Pt2Al3 (space group P-3m1, no. 164) by EAM (force field) -> average volume per atom 16.4 Å³ per atom
La2AlFeO6 (space group Fm-3m, no. 225), superlattice, 1/1 stacking by HSE06 -> magnetic moment 0.50 μB per atom